Simulation summary

With HSE06 hybrid DFT, we obtain for orthorhombic GeN₄SnZn₂ (Pmn2₁) (+1.5% (010) biaxial strain) a volume of 12.6 Å³ per atom.
Calculations on tetragonal AlGa₄P₅ (I4̄m2) with CHGNet 0.3.0 (machine-learned potential) yield a volume of 20.9 Å³ per atom.
With r²SCAN+D3(BJ), we obtain for TaSe5 (Cmcm) (at 3 GPa) a volume of 22.8 Å³ per atom.
Calculations on HSF (P212121) with HSE06+D3 yield a volume of 13.4 Å³ per atom.
Calculations on tetragonal AsSeU (P4/nmm) with HSE06 hybrid DFT yield a density of states within about 0.2 eV of the Fermi level of 0.356 states/eV per atom, a spin polarisation near the Fermi level of 62.36 % and a largest spin moment on one atom of 2.501 μB. Experimentally, it has an ordered moment of 1.36 μB (for U, neutron diffraction).
Calculations on rhombohedral Au₃KS₂ (R3̄m) with MACE-MPA-0 (machine-learned potential) yield an energy of formation of -0.17 eV per atom.
With r2SCAN meta-GGA, we obtain for rhombohedral Cu₅Ge (R32) (+0.75% strain applied along the [112̄0] axis) a density of states within about 0.2 eV of the Fermi level of 0.275 states/eV per atom, an energy relative to the unstrained cell of 0.266 meV/atom and a uniaxial stress, positive in tension of 0.908 GPa.
Calculations on hexagonal In₅PdY₃ (P6̄2m) (+0.75% strain applied along the [11̄00] axis) with DFT (PBEsol) yield a volume of 23.4 Å³ per atom.
With DFT-LDA, we obtain for orthorhombic S₃Sn₄Te (Amm2) a volume of 24.8 Å³ per atom.
Calculations on hexagonal C₂InSc₄Sn (P6̄m2) with DFT-LDA (remark: doubtful: it includes the strain energy of another functional's geometry) yield an energy of formation of -0.71 eV per atom.
Calculations on cubic AlMnNbNi (F4̄3m) with r2SCAN meta-GGA yield a bulk modulus of 203 GPa.
With r²SCAN+D4, we obtain for monoclinic C₁₂H₁₂S₄ (P2₁/c) a computed smallest direct gap of 1.624 eV.